First-principles data

Compound & Space group & Functional & Result \\
\hline
La8Rh5Au & No. 82 & r2SCAN meta-GGA & density of electronic states at ε_F 0.25 per eV per atom \\
Cs2SrCd2O4 & No. 12 & r2SCAN meta-GGA & average atomic basin volume of cesium from Bader analysis 34.7 Å³; average atomic basin volume of strontium from Bader analysis 17.1 Å³; average atomic basin volume of cadmium from Bader analysis 19.8 Å³; average atomic basin volume of oxygen from Bader analysis 16.4 Å³ \\